Computed values

| formula | symmetry | case | measured | method | result |
|---|---|---|---|---|---|
| nickel | - | (311) surface plane, t_film = 11.5 Å | Ni (Fm-3m): mean surface energy 1.94 J/m² (at melting point, in vacuum, zero creep) | PET-OMat-S (machine-learned potential) | surface energy 2.5 J/m2 |
| PdNiGe | P4/nmm, no. 129 | - | - | OFR2 | density of states within about 0.4 eV of the Fermi level 0.225 states/eV per atom |
| Zr3Ti3NbN7 | R3m, no. 160 | - | - | DFT (PBEsol) | energy of formation -1.8 eV/atom |
| Bi2Sb2STe5 | P2/m | sheet, 1 layer | - | DFT-LDA | electron affinity 4.5 eV |